DFT (PBEsol) predicts that CsSrIrH6 [F-43m] has an ε_s of 13.2.

DFT (PBEsol) predicts that K2PbSnP2 [P3m1] (remark: doubtful) has an ε_s of 12.8.

Experiment gives Ti0.5Si0.5O2 (alloy) a static permittivity of 23 (sol-gel film calcined at 600 C, 0.5 kHz to 13 MHz, approximate). r2SCAN meta-GGA gives TiSiO4 [I4_1/a] (using the ZrSiO4 cell parameters) an ε_s of 36.5.

DFT (PBEsol) predicts that Na3Ba2CaP2As [Amm2] (using the Na3Ba2CaP2Sb cell parameters) (remark: doubtful) has an ε_s of 26.2.